[r2SCAN] Cu2Mg2PH4Cl7 (space group Pc): volume = 19.9 Å³ per atom
[r2SCAN] Ta2VCo3 (space group P6_3/mmc): volume = 12.9 Å³ per atom
[r2SCAN] Pt2CuGa (space group I4/mmm): volume = 13.9 Å³ per atom
[r2SCAN] Rb2CuI3 (space group Pnma): volume = 40.2 Å³ per atom